Simulation summary

Sn incorporated on the Mg sublattice in tetragonal ordered Mg0.5Zn0.5Se (P-4m2) (alloy with an ordered atomic arrangement) was studied in HSE06 (remark: a further charge may be stable), where its highest thermodynamically stable charge state equals 2 e and its lowest stable charge state q equals 0.00 e.